DFT results

crystal	space group	theory	DOS within ~0.2 eV of E_F [states/eV per atom]
Ti₂TaW₂Mo₄	C2/m	GAM	0.817